Computed values

Formula & Functional & Remark & Result \\
\hline
one Cd atom on a perfect, vacancy-free 1T-PtS$_2$ ML sheet (freestanding) & HSE06+rVV10 on r2SCAN+rVV10 geometries & the same calculation in r2SCAN+rVV10 missed its lab check; may not be converged; the highest hop lies on one face, not in the crossing & energy relative to the free atom (at the transition state for passing through) 3.10 eV \\
one Y atom on a free-standing trigonal-prismatic (1H) MoSe$_2$ monolayer with two adjacent Se top-bottom pairs missing & rev-vdW-DF2 on r2SCAN+rVV10 geometries & the same calculation in r2SCAN+rVV10 missed its lab check; the highest hop lies on one face, not in the crossing & energy relative to the free atom (at the transition state for passing through) -5.15 eV; energy relative to an adatom on the pristine sheet (at the transition state for passing through) -3.11 eV \\
Ca adatom on freestanding 1H-MoS$_2$ (monolayer) with a triple S-column vacancy around one ring & rev-vdW-DF2 on r2SCAN+rVV10 geometries & the same calculation in r2SCAN+rVV10 missed its lab check & energy relative to the free atom (at the transition state for passing through) -1.41 eV; energy relative to an adatom on the pristine sheet (at the transition state for passing through) -0.06 eV \\
one F atom on free-standing graphene with a four-atom hole (one C and its three neighbours) whose 6 rim atoms each carry one H & rev-vdW-DF2 on r2SCAN+rVV10 geometries & r2SCAN+rVV10 missed the one such barrier measured; partly strain, at r2SCAN+rVV10's lattice constant & energy relative to the free atom (at the transition state for passing through) -2.62 eV; energy relative to ½ F2 (at the transition state for passing through) -1.44 eV; energy relative to an adatom on the pristine sheet (at the transition state for passing through) -0.73 eV \\